{"compound": "amorphous SiO₂ with 4.1 OH/nm²", "system": "reaction O-H* + Ru(EtCp)2 → O-Ru(EtCp)* + EtCpH (Ru(EtCp)2 = bis(ethylcyclopentadienyl)ruthenium) at a full inhibitor layer of (3-aminopropyl)triethoxysilane (bound by APTES + H* → SiC7H18NO2* + C2H6O; 1.4 per nm²), 1.45 nm² cell, gas at 10 Pa", "method": "transition-state theory on ωB97M-V//r2SCAN+rVV10", "remark": "not checked against measurements; one patch of a glass that a learned potential made; the separated products may be too high; the slab has a lower form; with estimated vibrations", "−k_B d ln k_des/d(1/T) of the gaseous product at 250 °C [eV]": 0.49, "log10(k_des/s⁻¹) of the gaseous product at 250 °C": 13.0}